Calculated properties

[BEEF-vdW on rev-vdW-DF2 geometries] bare Al(111), ordered monolayer of the alcohol C18H38O (R-OH → RO* + ½ H2, R = octadecyl) (remark: this kind of calculation missed its lab check): grafting density giving the lowest per-molecule energy (of 3.63, 4.15 and 4.84) = 3.63 molecules/nm²
[optB88-vdW on rev-vdW-DF2 geometries] pristine Nb(110), ordered monolayer of the thiol C18H38S (R-SH → RS* + ½ H2, R = octadecyl) (remark: this kind of calculation missed its lab check): grafting density giving the lowest per-molecule energy (of 3.72, 4.34 and 5.21) = 4.34 molecules/nm²
[optB88-vdW on rev-vdW-DF2 geometries] bare w-ZnO(10-10), ordered monolayer of the carboxylic acid C7H5F9O2 (R-COOH → RCOO* + H*, R = 1H,1H,2H,2H-perfluorohexyl, H* on a surface anion) (remark: this kind of calculation missed its lab check): grafting density giving the lowest per-molecule energy (of 1.99, 2.39 and 2.98) = 1.99 molecules/nm²
[optB88-vdW on rev-vdW-DF2 geometries] clean GaN(10-10), ordered monolayer of the alcohol C18H38O (R-OH → RO* + H*, R = octadecyl, H* on a surface anion) (remark: this kind of calculation missed its lab check): grafting density giving the lowest per-molecule energy (of 2.43, 3.04 and 4.06) = 4.06 molecules/nm²
[rev-vdW-DF2] pristine Ta(110), ordered monolayer of the carboxylic acid C3H6O2 (R-COOH → RCOO* + ½ H2, R = ethyl) (remark: this kind of calculation missed its lab check; at one density or more, a carboxylate has bent over, and binds through its carbon too): grafting density giving the lowest per-molecule energy (of 3.72, 4.35 and 5.21) = 3.72 molecules/nm²
[optB88-vdW on rev-vdW-DF2 geometries] pristine Ir(111), ordered monolayer of the thiol C12H23F3S (R-SH → RS* + ½ H2, R = 12,12,12-trifluorododecyl) (remark: this kind of calculation missed its lab check): grafting density giving the lowest per-molecule energy (of 3.14, 3.93 and 4.49) = 3.93 molecules/nm²
[rev-vdW-DF2] bare tetragonal SrTiO3(001), SrO-ended, ordered monolayer of the phosphonic acid C4H11O3P (R-PO(OH)2 → RPO3H* + H*, R = butyl, H* on a surface anion) (remark: this kind of calculation missed its lab check; at one density or more, protons moved, so the layer isn't quite the equation's product; at one density or more, includes a rearrangement of the surface): grafting density giving the lowest per-molecule energy (of 2.2, 3.3 and 4.95) = 2.20 molecules/nm²
[optB88-vdW on rev-vdW-DF2 geometries] bare tetragonal W2N(001), of the β-Mo2N type, ordered monolayer of the amine C8H19N (R-NH2 → RNH2*, R = octyl) (remark: this kind of calculation missed its lab check): more stable of the coverages 3.64 and 5.46 by energy per molecule = 3.64 molecules/nm²
[r2SCAN+rVV10 on rev-vdW-DF2 geometries] hydrogen-terminated germanium (111) surface with a single hydrogen atom on every outermost germanium atom, ordered monolayer of the alkene C12H7F17 (Ge-H* + R-CH=CH2 → Ge-CH2CH2R*, R = 1H,1H,2H,2H-perfluorodecyl) (remark: this kind of calculation missed its lab check): grafting density giving the lowest per-molecule energy (of 2.41, 2.89 and 3.61) = 2.89 molecules/nm²
[optB88-vdW on rev-vdW-DF2 geometries] bare Rh(111), ordered monolayer of the sulfonic acid C4H10O3S (R-SO3H → RSO3* + ½ H2, R = butyl) (remark: this kind of calculation missed its lab check): grafting density giving the lowest per-molecule energy (of 3.22, 4.02 and 4.6) = 4.60 molecules/nm²
[r2SCAN+rVV10 on rev-vdW-DF2 geometries] clean MgO(100), ordered monolayer of the amine C4H11N (R-NH2 → RNH2*, R = butyl) (remark: this kind of calculation missed its lab check): grafting density giving the lowest per-molecule energy (of 3.25, 3.79 and 4.55) = 3.25 molecules/nm²
[r2SCAN+rVV10 on rev-vdW-DF2 geometries] bare Ni(111), ordered monolayer of the carboxylic acid C9H18O2 (R-COOH → RCOO* + ½ H2, R = octyl) (remark: this kind of calculation missed its lab check): grafting density giving the lowest per-molecule energy (of 3.85, 4.81 and 5.5) = 3.85 molecules/nm²
[BEEF-vdW on rev-vdW-DF2 geometries] clean h-La2O3(0001) surface, ordered monolayer of the amine C6H7N (R-NH2 → RNH2*, R = phenyl) (remark: this kind of calculation missed its lab check): grafting density giving the lowest per-molecule energy (of 2.99, 3.74 and 4.99) = 2.99 molecules/nm²
[rev-vdW-DF2] bare WC(0001), ending in W, ordered monolayer of the carboxylic acid C5H10O2 (R-COOH → RCOO* + ½ H2, R = butyl) (remark: this kind of calculation missed its lab check; at one density or more, a carboxylate has bent over, and binds through its carbon too): grafting density giving the lowest per-molecule energy (of 3.9, 4.55 and 5.47) = 5.47 molecules/nm²
[BEEF-vdW on rev-vdW-DF2 geometries] clean RuAl(110), ordered monolayer of the thiol C18H38S (R-SH → RS* + ½ H2, R = octadecyl) (remark: this kind of calculation missed its lab check; r2SCAN+rVV10's magnetism here may be an artefact): grafting density giving the lowest per-molecule energy (of 3.19, 3.99 and 5.32) = 3.99 molecules/nm²
[BEEF-vdW on rev-vdW-DF2 geometries] pristine Ru(0001), ordered monolayer of the thiol C18H38S (R-SH → RS* + ½ H2, R = octadecyl) (remark: this kind of calculation missed its lab check): grafting density giving the lowest per-molecule energy (of 3.97, 4.54 and 5.29) = 5.29 molecules/nm²